{"formula": "amorphous In2O3", "case": "In atom (with a share of the trapped electrons; neighbours O at 2.03, 2.18 and 2.26 Å; nearest metal In at 2.77 Å; 2.91 Å from the defect) at interstitial H (charge -1; as a hydroxyl; nearest metals In at 2.7 Å, In at 2.8 Å, In at 2.9 Å, In at 3.2 Å and In at 3.7 Å)", "xc": "LAK ΔSCF on r2SCAN geometries", "remark": "not checked against measurements; a learned potential made the glass; metals trap two of the electrons, and in HSE06 such forms are almost never as stable as charge +1; without the cell's charged background, about 0.2 eV higher per unit of positive charge", "In 3d core-level shift (CLS) from the mean In binding energy in the pristine film [eV]": 0.16}
{"formula": "c-Si", "case": "pair made of a substitutional Ga dopant and the Cr interstitial, charge +1, spin 2, about Cs symmetry, nucleus: Cr with 1 Ga at 2.46 Å and 9 Si at 2.52 to 2.82 Å, part of the defect and with the most spin", "xc": "HSE06", "remark": "not checked against measurements", "chromium-53 nuclear quadrupole coupling constant (NQCC) [MHz]": 17.6, "electric field gradient asymmetry parameter": 0.29}
{"formula": "clean Mo(110) surface", "case": "band of the bend of CH bonded to two C and Mo (the 5th highest in wavenumber of 6 such; one mode per cell) at the reacting site after the step aniline → NHPh* + H* (aniline dissociates at a bond to H), 1.1 nm² supercell", "xc": "r2SCAN+rVV10", "remark": "the product may have lower forms", "contribution of the assigned motion to the band [%]": 55}
{"formula": "α-quartz GeO2", "sg": "P3121", "case": "vacancy of Ge next to a vacancy of O, charge +1, spin 1/2, about C1 symmetry, nucleus: Ge with 4 O at 1.70 to 1.92 Å, part of the defect, 4.25 Å from the atom with the most spin", "xc": "HSE06", "remark": "the isotropic part lacks core polarization", "⁷³Ge principal hyperfine coupling constant of smallest magnitude [MHz]": -0.04, "intermediate-magnitude principal value of the ⁷³Ge hyperfine tensor [MHz]": 0.07, "⁷³Ge principal hyperfine coupling constant (largest in magnitude) [MHz]": 0.07}
{"formula": "rhombohedral LaAlO3", "case": "B dopant on an O site", "xc": "r²SCAN", "boron Bader net charge at a total defect charge of +5 [e]": 2.35, "boron Bader net charge at a total defect charge of +3 [e]": 0.89, "boron Bader net charge at a total defect charge of +2 [e]": 0.40, "boron Bader net charge at a total defect charge of -1 [e]": -1.74, "boron Bader net charge at a total defect charge of -2 [e]": -2.03, "boron Bader net charge at a total defect charge of -3 [e]": -2.33}
{"formula": "water-induced Si–O bond scission in aqueous Si(OH)F2-OSiH3 (a molecular model of SiO2)", "case": "neat H₂O, associative path, 2 added explicit H₂O", "xc": "ωB97M-V/SMD//B3LYP-D4", "remark": "this method missed its lab check; the change with temperature is unreliable", "free energy of activation ΔG_act (80 °C, max. rise from reactants or any prior minimum) [kJ/mol]": 61.8, "common logarithm of the transition-state theory (TST) rate per bond per second in pure water at 80 °C": 3.7, "free energy of activation ΔG_act (160 °C, max. rise from reactants or any prior minimum) [kJ/mol]": 75.1, "common logarithm of the transition-state theory (TST) rate per bond per second in pure water at 160 °C": 3.9}
{"formula": "SiHF3/Pt(111)", "xc": "optB88-vdW//rev-vdW-DF2", "remark": "the same calculation in rev-vdW-DF2 missed its lab check; some starts fell apart, so it may be short-lived", "E_ads (negative if bound) [eV]": -0.30, "formation energy taking HF(g), SiH4(g) and H2(g) as reference states [eV]": -4.37}
{"formula": "non-crystalline Ga-Zn oxide of metal composition Ga:Zn = 1:1", "case": "O atom (bonded to 2 Ga and 1 Zn; 3.01 Å from the defect) at an O vacancy holding two H (charge +2; as one H on metal and a hydroxyl; the missing O was bonded to 2 Ga and 1 Zn; nearest metals Zn at 1.7 Å, Ga at 1.8 Å, Ga at 3.0 Å, Ga at 3.1 Å and Ga at 3.6 Å)", "xc": "r²SCAN", "remark": "not checked against measurements; a learned potential made the glass; includes a lasting rearrangement of the glass; without the cell's charged background, about 0.2 eV higher per unit of positive charge; with the core hole its sign may differ", "ΔE_B(O 1s, initial state) with respect to the pristine-film O average [eV]": 0.18, "initial-state O 1s core-level binding energy shift relative to the same atom in the defect-free structure [eV]": 0.08}
{"formula": "amorphous Ga2O3", "case": "O atom (neighbours Ga at 1.85 Å (which has 4 O), Ga at 1.87 Å (4 O), Ga at 1.95 Å (5 O); 3.12 Å from the defect) at an O vacancy (charge 0; the missing O was bonded to 3 Ga; nearest metals Ga at 1.6 Å, Ga at 1.7 Å, Ga at 1.8 Å, Ga at 3.2 Å and Ga at 3.4 Å)", "xc": "r²SCAN", "remark": "such values missed their lab check; a learned potential made the glass", "C_Q(¹⁷O) [MHz]": 6.21, "quadrupolar asymmetry parameter η_Q": 0.32}
{"formula": "non-crystalline In-Ga oxide of metal composition In:Ga = 2:1", "case": "O atom (bonded to 2 In and 2 Ga; 2.84 Å from the defect) at an O vacancy holding two H (charge 0; as two H on metals; the missing O was bonded to 2 In and 2 Ga; nearest metals In at 1.9 Å, Ga at 2.1 Å, In at 2.1 Å, Ga at 2.9 Å and Ga at 3.4 Å)", "xc": "LAK on r2SCAN geometries", "remark": "such values missed their lab check; a learned potential made the glass; includes a lasting rearrangement of the glass", "C_Q(¹⁷O) [MHz]": 1.78}
{"formula": "dissociation of adsorbed HCOOH into adsorbed HCO and adsorbed OH on Ir(111) bearing 1.9 acetylacetonate ligands per nm²", "case": "1.61 nm² cell, acac: acetylacetonate", "xc": "optB88-vdW//rev-vdW-DF2", "remark": "the same calculation in rev-vdW-DF2 missed its lab check on clean surfaces' barriers; the clean surface's cell may differ in width", "ΔE_a,app (covered − clean), with gas-phase reference states [eV]": -0.16}
{"formula": "reaction Cu(CF2C(O)CHC(CF3)O)(hfac)* → Cu(CF2C(O)CHC(CF3)O)* + hfac* on Al/Cu-terminated η2-CuAl(001) (axes b < c < a)", "case": "hfac: hexafluoroacetylacetonate", "xc": "rev-vdW-DF2", "remark": "this method missed its lab check; only an estimate, as no saddle converged; further bonds break past the saddle", "barrier height from the adsorbed reactant to the transition state [eV]": 0.35}